DFT results

Task: estimate the HSE06 result for ordered Sn$_{0.5}$Si$_{1.5}$GeC (Pm) (remark: doubtful: it includes the strain energy of another functional's geometry).
Answer: energy of formation 0.62 eV per atom

Task: estimate the LDA result for TiNa$_2$TeO$_6$ (R$\bar{3}$).
Answer: hole mass (harmonic mean over directions) 2.216 m_e

Task: estimate the PBEsol result for TiRh6Al5 (Cmmm).
Answer: elastic Debye temperature 444.4 K

Q: What does r²SCAN give for a neutral vacant oxygen site (Va$_\text{O}$) (next to 1 Cu and 3 Ga) in AlGa$_4$CuO$_8$ (F$\bar{4}$3m) (simulation box of 28 atoms)?
A: The density of states within about 0.4 eV of the Fermi level is 0.031 states/eV per atom.

Task: estimate the HISS result for boron-site gallium (Ga$_\text{B}$) (next to 3 As and 1 P) in In$_3$B$_3$P$_5$As (P3m1) (1-in-9 replacement) (remark: doubtful: the average over energy may be far from the value at the Fermi level itself, and can even change the other way).
Answer: density of states within about 0.4 eV of the Fermi level 0.010 states/eV per atom

Q: What does BEEF-vdW give for Ga$_6$N$_2$PAs$_3$ (P1)?
A: The density of states within about 0.4 eV of the Fermi level is 0.067 states/eV per atom.

Task: estimate the PBEsol result for gadolinium-site zirconium (Zr$_\text{Gd}$) in CuGdO$_2$ (P6$_3$/mmc) (1-in-8 replacement) (remark: doubtful).
Answer: net spin moment of the cell 48.11 μB and largest spin moment on one atom 6.821 μB

Q: What does r2SCAN+D3(BJ) give for the neutral oxygen interstitial (O$_\text{i}$) in Zn$_3$Pt$_2$Sr (P6/mmm) (relative to the pure elements, supercell of 36 atoms) (remark: doubtful: it includes the strain energy of another functional's geometry)?
A: The defect formation energy is -3.19 eV.

Q: What does MACE-MPA-0 (machine-learned potential) give for In$_2$Al$_4$N$_5$As (P1)?
A: The longitudinal speed of sound in a polycrystal is 6.886 km/s, the transverse speed of sound in a polycrystal is 3.684 km/s and the elastic Debye temperature is 510.8 K.

Q: What does HSE06 give for the InCa$_3$N$_3$(0001) surface (P6$_3$/m) (7.5 Å thick)?
A: The computed smallest direct gap is 1.921 eV.

Task: estimate the mBEEF result for silicon-site aluminum (Al$_\text{Si}$) (site 1 of 3) in Mo$_2$Ti$_3$Si$_3$C$_8$ (P3m1) (doped with 8.33% aluminum).
Answer: density of states within about 0.4 eV of the Fermi level 0.326 states/eV per atom

Q: What does r2SCAN+D3(BJ) give for a neutral vacant tin site (Va$_\text{Sn}$) in SnVS$_3$Te (P3m1) (simulation box of 24 atoms) (remark: doubtful)?
A: The density of states within about 0.4 eV of the Fermi level is 0.495 states/eV per atom, the spin polarisation near the Fermi level is 69.99 % and the net spin moment of the cell is 0.959 μB.

Task: estimate the r²SCAN result for the (110) surface of CrAl (P4/nmm) (12.6 Å film).
Answer: computed band gap 0.00 eV

Task: estimate the rMS-RPBEl result for AlSc$_4$As$_3$Se$_3$ (Pmm2).
Answer: mean electron mass 1.36 electron masses

Task: estimate the r2SCAN+rVV10 result for titanium-site cobalt (Co$_\text{Ti}$) in titanium(IV) oxide-II (1-in-8 replacement).
Answer: computed gap between filled and empty levels 0.623 eV

Q: What does r²SCAN give for the (010) surface of LaNi2Zn5 (Immm) (7.2 Å film)?
A: The computed band gap is 0.00 eV.